Computed values

Formula & Space group & Case & Theory & Remark & Result \\
\hline
IrPZr$_{2}$ & P2$_{1}$/m & (010) facet, slab thickness = 5.7 Å & hybrid DFT (HSE06) & doubtful: it includes the strain energy of another functional's geometry & surface energy σ 2.0 J m-2 \\
MnCr2WO8 & Cmmm & (010) surface, 9.6 Å film & PET-OMat-S (machine-learned potential) & not the ground state & surface energy σ 0.6 J m-2 \\
FeSbSe & P2$_{1}$/c & (010) facet, slab thickness = 12.1 Å & SCAN+rVV10 & - & electron affinity (EA) 4.6 eV \\
Cu$_{4}$Ge$_{4}$Ta$_{5}$ & P$\bar{1}$ & Zr on the Ta site (11-fold site), substitution level 1/10 & r2SCAN-L & - & average DOS within approximately ±0.4 eV of the Fermi level 0.312 states/eV per atom \\
FeB-type SiTi & - & Pt on the Si site, substitution level 1/16 & hybrid DFT (HSE06) & - & average DOS within approximately ±0.4 eV of the Fermi level 0.361 states/eV per atom \\
SrRu2GeP & I4mm & - & BEEF-vdW & - & average DOS within approximately ±0.4 eV of the Fermi level 0.481 states/eV per atom; G$_{Hill}$ 56.75 GPa; polycrystalline Young's modulus (Hill) 136.4 GPa; second-order elastic constant C$_{11}$ 190.2 GPa; second-order elastic constant C$_{12}$ 73.44 GPa; second-order elastic constant C$_{13}$ 42.46 GPa \\
Cd$_{2}$SeTe & Pmc2$_{1}$ & As on the Se site, substitution level 1/8 & HISS & - & computed widest band gap in the vicinity of the Fermi level 1.264 eV; total spin moment per cell 1 μ_B; largest atomic spin magnetic moment 0.270 μ_B \\
Ba$_{3}$HfO$_{9}$Ti$_{2}$ & P$\bar{3}$m1 & vanadium on the Ti site, substitution level 1/4 & hybrid DFT (HSE06) & doubtful: the cell's symmetry or starting geometry may have kept it from a lower structure & computed widest band gap in the vicinity of the Fermi level 2.219 eV; computed gap between the highest occupied and lowest unoccupied levels 2.219 eV \\